First-principles data

* m-hafnia, La-on-Hf substitution paired with a S-on-O substitution (La_Hf–S_O), charge 0, spin 1/2, on the O site with 3 Hf at a mean 2.08 Å, about C1 symmetry, nucleus: Hf with 6 O at 2.04 to 2.24 Å and 1 S at 2.45 Å, 2.45 Å from the atom with the most spin: r2SCAN on HSE06 geometries (remark: this charge is never the stable one; the isotropic part lacks core polarization) Hf-177 isotropic HFCC 6.22 MHz, axial part (A∥ − A_iso)/2 of the ¹⁷⁷Hf hyperfine tensor 2.60 MHz
* the reaction NiCl2* → NiCl* + Cl* on Ni-terminated δ-Ni2Si(100) (axes b < a < c) precovered with 3.8 N(CH3)2 per nm², 1.05 nm² cell: r2SCAN+rVV10//rev-vdW-DF2 (remark: the same calculation in rev-vdW-DF2 missed its lab check on clean surfaces' barriers; the layer rearranges into a higher form than its reference, and a lower one may exist; may include the slab's own magnetism; the surface itself rearranges) ETS − E(separately adsorbed products) 0.90 eV